Within r²SCAN, WTiNa2N4 in I-4, tetragonal is found to have a highest zone-centre vibration of the computed cell of 993.7 cm⁻¹.

Within r²SCAN, AlGa4N3O3 in Pmm2 is found to have a highest zone-centre vibration of the computed cell of 863.3 cm⁻¹ and an energy of mixing from Al5N3O3 and Ga5N3O3 in the Pmm2 structure of 39.97 meV/atom.